With DFT-r2SCAN, we obtain for VRe<sub>8</sub> (I4/mmm) (on the lattice of VW8) a calculated band-gap energy of 0.0 eV.